DFT results

According to HSE06, Ca2LaF7 (Imm2) has a calculated minimum vertical gap between the valence and conduction bands of 8.83 eV.

At the HSE06 level, Rb2KAlF6 (Fm-3m) shows a calculated minimum vertical gap between the valence and conduction bands of 8.72 eV, a density of 3.50 g/cc and an E_hull (compound itself excluded from the hull) of -17 meV per atom. Measurements on Rb2KAlF6 (Fm-3m) find a density of 3.554 g/cm³ (elpasolite, single crystal, 293 K, X-ray density, single-crystal X-ray diffraction).